[DFT (r2SCAN)] hafnium titanium nitride (HfTi4N) (C2/c), (010) biaxial strain, ε = +3.6%: average DOS within approximately ±0.4 eV of the Fermi level = 0.874 states/eV per atom, strain energy = 26.67 meV atom⁻¹, average in-plane normal stress (+ tensile, − compressive) = 7.224 GPa
[HSEsol+SOC] ordered Hf0.5Zr1.5PbAs (P-3m1), P-3m1 chemical order, 17% hetero-pairs: average DOS within approximately ±0.4 eV of the Fermi level = 0.598 states/eV per atom
[PBEsol+D3(BJ)] AgTe2O5 (C2/c): average DOS within approximately ±0.4 eV of the Fermi level = 0.244 states/eV per atom
[DFT (r2SCAN)] intermetallic Sc6Ni2Ru3 (Immm): average DOS within approximately ±0.4 eV of the Fermi level = 0.512 states/eV per atom, shear modulus (VRH average) = 46.25 GPa, Young's modulus (Voigt–Reuss–Hill average) = 122.8 GPa, Voigt-Reuss-Hill Poisson ratio ν_VRH = 0.328, polycrystalline longitudinal sound velocity = 5.476 km/s, S-wave velocity of the polycrystalline material = 2.769 km/s
[r2SCAN+SOC] IrIn2 (Fddd), +1.5% biaxial strain in the (001) plane: average DOS within approximately ±0.4 eV of the Fermi level = 0.543 states/eV per atom
[HISS] intermetallic FeCo3 (P4/mmm), with the lattice vectors of FeRu3: average DOS within approximately ±0.4 eV of the Fermi level = 0.236 states/eV per atom, near-E_F spin polarization = 26.86 %, maximum site-projected spin moment = 3.705 Bohr magnetons
[TPSS] intermetallic Ti4Ag3Au5 (Imm2): average DOS within approximately ±0.4 eV of the Fermi level = 0.444 states/eV per atom
[TM] B2Al4N3As3 (P3m1): average DOS within approximately ±0.4 eV of the Fermi level = 0.192 states/eV per atom
[DFT (r2SCAN)] ordered Cr2Al0.5Ga0.5 (P4/nmm) (remark: doubtful: the cells may be in different spin or electronic states, so their differences needn't come from the stated change): average DOS within approximately ±0.4 eV of the Fermi level = 0.714 states/eV per atom, shear modulus (VRH average) = 113.9 GPa, Young's modulus (Voigt–Reuss–Hill average) = 288.2 GPa, single-crystal elastic constant C11 = 370.9 GPa, single-crystal elastic constant C12 = 130.9 GPa, single-crystal elastic constant C13 = 137.0 GPa
[DFT (r2SCAN)] Sc2Mo2BC2 (P1): average DOS within approximately ±0.4 eV of the Fermi level = 0.450 states/eV per atom
[DFT (PBEsol)] cesium neptunium copper sulfide (CsNpCuS3) (Cmcm): average DOS within approximately ±0.4 eV of the Fermi level = 0.999 states/eV per atom, near-E_F spin polarization = 99.99 %, maximum site-projected spin moment = 2.921 Bohr magnetons
[DFT (LDA)] intermetallic Rh3Ni3Ru2Al8 (P4/mmm), (001) biaxial strain, ε = -0.5%: average DOS within approximately ±0.4 eV of the Fermi level = 0.350 states/eV per atom